## orthorhombic HfN₂Zn (Pna2₁), (010) facet
HSE06, as a correction to r2SCAN+rVV10 results
ionization energy (HSE06): 4.87 eV
electron affinity χ of the lowest-energy surface calculated with HSE06: 1.16 eV